Computed values

HSE06 ΔSCF on r2SCAN+rVV10 geometries gives a Si atom (bonded to 3 C and N; Si-C 1.86 to 1.88 Å, Si-N 1.88 Å) of intact adsorbed SiMe3(NHSiMe3) on bare β-Si3N4(0001) (coverage 0.67 per nm²) (remark: its lab check passed, but had no case like this; the surface is metastable, as it has a lower form; at best metastable, as a reacted form is lower) a Si 2p3/2 BE (vs. E_vac of the adsorbate-free surface, one-point calibration to experiment) of 106.93 eV and a ΔBE(Si 2p3/2) vs. the substrate peak of 0.12 eV.